Computed values

compound; symmetry; system; method; result
LuNdO₂; #166; -; DFT (PBEsol); "density of states within about 0.2 eV of the Fermi level 1.564 states/eV per atom; mean Fermi velocity 1.034 10⁵ m/s; spin polarisation near the Fermi level 82.61 %; largest spin moment on one atom 3.245 μB"
rocksalt mercury telluride; -; at 1 GPa; DFT (PBEsol); "density of states within about 0.2 eV of the Fermi level 0.549 states/eV per atom; mean Fermi velocity 9.028 10⁵ m/s"
In2AlP2As; Cm; -; MACE-MPA-0 (machine-learned potential); volume 25.3 Å³ per atom
Fe3NiSi4; R3; at 2.5 GPa; DFT (PBEsol); magnetic moment 0.25 μB per atom
Ta₃Fe₂Cu; #123; -; MS-PBEl; magnetic moment 0.35 μB per atom
Sc4AsTe3; Cmmm; -; HSE06 hybrid DFT; computed band gap 0.00 eV
AlInN2; P21/m; -; r²SCAN+D3(BJ); mean distance from the In site to its 2 nearest neighbours 2.347 Å
BeZn5S4Te2; P3m1; -; HSEsol; computed smallest direct gap 1.161 eV